Simulation summary

AuAg₂In (space group P4/mmm), lead incorporated on the indium sublattice, on 1 of 8 sublattice sites by DFT (PBEsol) -> near-Fermi-level density of states (DOS, window half-width ≈ 0.4 eV) 0.308 states/eV per atom
Mo₂CrMn₃ (space group R3̄m), neutral molybdenum on the manganese site, 24-atom supercell by r2SCAN meta-GGA -> near-Fermi-level density of states (DOS, window half-width ≈ 0.4 eV) 1.215 states/eV per atom
In5NAs3Sb (space group R3m), Te substituting for Sb, 1 in 4 by HSE06 hybrid DFT -> near-Fermi-level density of states (DOS, window half-width ≈ 0.4 eV) 0.053 states/eV per atom
NbWSe₂Te₂ (space group Cm) by HSE06 hybrid DFT -> near-Fermi-level density of states (DOS, window half-width ≈ 0.4 eV) 0.461 states/eV per atom
Ca₃Pt₈In (space group R3m) by optB88-vdW -> near-Fermi-level density of states (DOS, window half-width ≈ 0.4 eV) 0.471 states/eV per atom
Pt2Ge (space group P31m), Ni substituting for Pt (11-fold site), 1 in 18 by DFT (PBEsol) -> near-Fermi-level density of states (DOS, window half-width ≈ 0.4 eV) 0.250 states/eV per atom
In₃B₃P₅As (space group P3m1) by HSE06 hybrid DFT -> near-Fermi-level density of states (DOS, window half-width ≈ 0.4 eV) 0.034 states/eV per atom
Nb2NiAl3 (space group P63/mmc) by BEEF-vdW (remark: doubtful: the average over energy may be far from the value at the Fermi level itself, and can even change the other way) -> near-Fermi-level density of states (DOS, window half-width ≈ 0.4 eV) 0.506 states/eV per atom